{"formula": "orthorhombic Pr2NBr2F", "sg": "No. 72", "xc": "optB86b-vdW", "enthalpy of formation [eV per atom]": -2.43}
{"formula": "monoclinic V2O3(SeO4)2", "sg": "No. 15", "xc": "r²SCAN+rVV10", "enthalpy of formation [eV per atom]": -1.47}
{"formula": "orthorhombic Zn2GaO2N", "sg": "No. 36", "xc": "HSE06+D3", "enthalpy of formation [eV per atom]": -1.24}
{"formula": "rhombohedral MgMnSe2", "sg": "No. 166", "xc": "r2SCAN", "enthalpy of formation [eV per atom]": -1.17}
{"formula": "orthorhombic Sc4S3", "sg": "No. 65", "xc": "r2SCAN", "enthalpy of formation [eV per atom]": -1.81}
{"formula": "orthorhombic Bi2SiO5", "sg": "No. 36", "case": "NM calculation", "xc": "r2SCAN", "enthalpy of formation [eV per atom]": -1.99}
{"formula": "tetragonal BaMnBiF", "sg": "No. 129", "xc": "r2SCAN", "enthalpy of formation [eV per atom]": -1.96}
{"formula": "tetragonal Ta2S", "sg": "No. 129", "xc": "vdW-DF3-opt2", "enthalpy of formation [eV per atom]": -0.64}
{"formula": "orthorhombic LaSc2S4", "sg": "No. 63", "xc": "r2SCAN", "enthalpy of formation [eV per atom]": -2.33}
{"formula": "MnPt", "sg": "P4/mmm", "xc": "revTPSS", "enthalpy of formation [eV per atom]": -0.51}
{"formula": "Fe3C-type Pd3Si", "observed": "formation enthalpy = -253 kJ/mol (298 K)", "xc": "r2SCAN", "enthalpy of formation [eV per atom]": -0.61}
{"formula": "tetragonal Ag2BeSiS4", "sg": "No. 82", "xc": "r²SCAN+rVV10", "enthalpy of formation [eV per atom]": -0.66}
{"formula": "triclinic Tc4Al11", "sg": "No. 2", "xc": "r2SCAN", "enthalpy of formation [eV per atom]": -0.51}
{"formula": "hexagonal NbCrGe", "sg": "No. 189", "xc": "PBEsol", "enthalpy of formation [eV per atom]": -0.33}
{"formula": "orthorhombic Sc3ZnC", "sg": "No. 74", "xc": "r2SCAN", "enthalpy of formation [eV per atom]": -0.53}
{"formula": "triclinic Dy12Ge5S28", "sg": "No. 1", "xc": "HSE06", "enthalpy of formation [eV per atom]": -1.66}